{"formula": "ordered W0.5Mo0.5S2", "case": "W-site Ga in a sheet, 16.7% Ga", "xc": "HSE06", "ionization potential [eV]": 6.12}
{"formula": "SnPtSe4", "sg": "C2/m", "case": "sheet, 1 layer", "xc": "r2SCAN+SOC", "ionization potential [eV]": 5.75}